WPtNi (space group Imm2)
functional: SevenNet-0 (machine-learned potential)
cell volume per atom: 14.0 Å³/atom

CuPt-ordered Ga$_{0.5}$Al$_{0.5}$As (space group R3m, rhombohedral)
functional: PBE+D3
cell volume per atom: 23.3 Å³/atom